First-principles data

With HSE06-D3(BJ)//r2SCAN+rVV10, we obtain for the etch step (*N)SiCl3 + HCl(g) → *NH + SiCl4(g) (HCl breaking the last Si-N back bond; once the site has reacted with 2 HCl) on β-Si$_{3}$N$_{4}$(0001) (Cl: 6.0 nm⁻², NH: 6.0 nm⁻²) (1.50 nm² cell) (remark: not checked against measurements; includes the strain of a crowded layer) an adsorption energy before reaction (negative if bound) of -0.19 eV, a reaction energy (from the separated reactants to the separated products) of -0.91 eV, a reaction energy (from the separated reactants to the adsorbed products, before desorption) of -1.46 eV and a desorption energy of the gaseous product of 0.55 eV.
With HSE06-D3(BJ)//r2SCAN+rVV10, we obtain for the ligand transfer O* + COF2 → O-COF* + F*, which hands F to a top Si atom (originally bonded to 4 O) on a-SiO$_{2}$ with 1.4 free OH/nm² (1.45 nm² cell) (remark: not checked against measurements; one patch of a glass that a learned potential made; the site is in a strained three-membered ring; the surface is metastable, as it has a lower form) an adsorption energy before reaction (negative if bound) of -0.34 eV and a reaction energy (from the separated reactants to the product) of -2.24 eV.
Calculations on the reaction N-AlH2(NMe3)* + NH3 → N-AlH(NH2)(NMe3)* + H2 (co-reactant's ligand exchange; following N-H* + AlH3(NMe3) → N-AlH2(NMe3)* + H2; the grafted Al is bonded to one N and two NH2 of the surface) on AlN(10-10) terminated by Al–NH$_{2}$ and N–H groups (one per surface Al and N, respectively) (0.93 nm² cell) with rev-vdW-DF2//r2SCAN+rVV10 (remark: not checked against measurements) yield an adsorption energy before reaction (negative if bound) of -0.41 eV and a reaction energy (from the separated reactants to the adsorbed products, before desorption) of -0.74 eV.
With RPBE//r2SCAN+rVV10, we obtain for the reaction H2(g) + Cl* → H* + HCl(g) (exchange with a surface group; the molecule's H atom bonds to the surface group's Cl atom, and the rest of the molecule stays on the surface) at a surface In atom on otherwise clean InN(11-20) (a neighbouring N bears H, 1.40 nm² cell) (remark: not checked against measurements) an adsorption energy before reaction (negative if bound) of 0.04 eV and a reaction energy (from the separated reactants to the separated products) of 1.03 eV.
Calculations on the reaction InCH3(g) + H* → InH(CH3)* (insertion in a surface bond) at a surface N atom on H-passivated GaN(000-1) (H on three top atoms in four, 1.05 nm² cell) with r2SCAN+rVV10 (remark: not checked against measurements) yield an adsorption energy before reaction (negative if bound) of -1.29 eV and a reaction energy (from the separated reactants to the product) of -1.00 eV.
With RPBE//r2SCAN+rVV10, we obtain for the etch step (*Si)2(*SiI)SiI + HF(g) → (*Si)2(*SiI)SiF + HI(g) (HF replacing I) on (2×1)-reconstructed Si(100) surface with each dimer atom capped by a single I (1.18 nm² cell) (remark: not checked against measurements; includes the strain of a crowded layer) an adsorption energy before reaction (negative if bound) of -0.06 eV, a reaction energy (from the separated reactants to the separated products) of -0.81 eV, a reaction energy (from the separated reactants to the adsorbed products, before desorption) of -0.78 eV and a desorption energy of the gaseous product of -0.03 eV.
With HSE06-D3(BJ)//r2SCAN+rVV10, we obtain for the ligand transfer Cl* + CF3COOH → CF3COO* + HCl, which hands CF3COO to a top Hf atom (originally bonded to 4 O and 3 Cl) on Cl-terminated (-111) surface of monoclinic HfO$_{2}$ with 9.2 Cl atoms per nm² (1.31 nm² cell) (remark: not checked against measurements; includes the strain of a crowded layer) an adsorption energy before reaction (negative if bound) of -0.53 eV and a reaction energy (from the separated reactants to the separated products, in the surface's lowest form found) of -0.26 eV.
Calculations on the etch step CF4(g) → CF (on 3 Nb) + 3 F (each on 3 Nb) (CF4 breaking its C-F bond) on pristine Nb(110) surface (1.23 nm² cell) with rev-vdW-DF2//r2SCAN+rVV10 (remark: not checked against measurements) yield an adsorption energy before reaction (negative if bound) of -0.12 eV and a reaction energy (from the separated reactants to the product) of -6.81 eV.
With rev-vdW-DF2//r2SCAN+rVV10, we obtain for the etch step (*Ge)2(*SiH)Ge• + C2F6(g) → (*Ge)2(*SiH)GeF + CF3(CF2)(g) (the dangling bond taking F from C2F6) on Si$_{0.5}$Ge$_{0.5}$(100)-2×1 with one H saturating the dangling bond of each dimer atom (1.22 nm² cell) (remark: not checked against measurements; one random arrangement of the alloy) an adsorption energy before reaction (negative if bound) of -0.22 eV, a reaction energy (from the separated reactants to the separated products) of 0.52 eV, a reaction energy (from the separated reactants to the adsorbed products, before desorption) of 0.27 eV and a desorption energy of the gaseous product of 0.25 eV.
Calculations on the ligand transfer F* + B(CH3)3 → CH3* + BF(CH3)2, which hands CH3 to a top Al atom (originally bonded to 3 O and 3 F) on fluorinated α-Al2O3(0001), with 15.3 F per nm² (1.37 nm² cell) with r2SCAN+rVV10 (remark: not checked against measurements) yield an adsorption energy before reaction (negative if bound) of -0.31 eV and a reaction energy (from the separated reactants to the separated products, in the surface's lowest form found) of 1.37 eV.
Calculations on the ligand transfer F* + SnCl2 → Cl* + SnFCl, which hands Cl to a top Li atom (originally bonded to 5 F) on LiF(100) facet (1.18 nm² cell) with HSE06-D3(BJ)//r2SCAN+rVV10 (remark: not checked against measurements) yield an adsorption energy before reaction (negative if bound) of -1.22 eV and a reaction energy (from the separated reactants to the separated products, in the surface's lowest form found) of 0.44 eV.
With RPBE//r2SCAN+rVV10, we obtain for the reaction PH2C(CH3)3(g) → PHC(CH3)3* + H* (dissociative adsorption; PHC(CH3)3 goes to the Al atom and H to the As atom) at two bonded surface atoms (bare Al and bare As) on bare (110) face of AlAs (1.36 nm² cell) (remark: not checked against measurements) an adsorption energy before reaction (negative if bound) of -0.50 eV and a reaction energy (from the separated reactants to the product) of 0.30 eV.